First-principles data

* ZnBrF (P21/c): r2SCAN+rVV10 m_e* 0.42 mₑ
* Pb2CaS3 (Immm): r2SCAN+rVV10 m_e* 0.33 mₑ
* Y2Ba3O6 (Pbam): DFT (r2SCAN) m_e* 0.82 mₑ
* Cs2RbMgF5 (Immm): DFT (r2SCAN) m_e* 0.57 mₑ
* GaSc3O6 (Cmc2_1): DFT (r2SCAN) m_e* 4.10 mₑ
* NaGeCl3 (P2_1/c): r2SCAN+rVV10 m_e* 0.77 mₑ
* Sc6SeO12 (R-3): DFT (r2SCAN) m_e* 1.90 mₑ
* NbSrRb5P4 (Cc): r2SCAN+rVV10 m_e* 3.30 mₑ
* InGdRb2O4 (P-3m1): DFT (r2SCAN) m_e* 0.50 mₑ
* BaPd(IO3)4 (P1): DFT (r2SCAN) m_e* 5.50 mₑ
* Mn(SO4)2·2H2O (P-1): r2SCAN+U+rVV10 m_e* 7.50 mₑ
* CrGaS3 (C2/c): DFT (r2SCAN) m_e* 3.00 mₑ
* LiRb2BP2 (C2/m): r2SCAN+rVV10 m_e* 0.69 mₑ
* orthorhombic TiGdO3: r2SCAN+U m_e* 3.10 mₑ
* C4H6DyFO6 (C2/m): r2SCAN+rVV10 m_e* 1.70 mₑ
* CoMn2Fe3P6O24 (P1): r2SCAN+U m_e* 8.40 mₑ
* C8H10N14O4 (P-1): r2SCAN+rVV10 m_e* 3.90 mₑ
* C2H4AgN3S2 (P2_1/c): r2SCAN+rVV10 m_e* 3.50 mₑ
* HfTlRbS3 (P2_1/m): r2SCAN+rVV10 m_e* 0.93 mₑ
* TlMgInCl6 (P-31c): r2SCAN+rVV10 m_e* 0.97 mₑ
* BaRh(BO3)2 (R-3): DFT (r2SCAN) m_e* 2.80 mₑ
* SiO2 (silica) (C222): DFT (r2SCAN) m_e* 0.63 mₑ; vs observed: SiO2 (amorphous): electron mass = 0.5 m_e (film, tunnelling effective mass, thermally grown thin oxide, Fowler-Nordheim tunnelling)
* VCrNaCl6 (P-31c): r2SCAN+U m_e* 17.00 mₑ
* C30H30CoN4O10 (P-1): r2SCAN+rVV10 m_e* 4.70 mₑ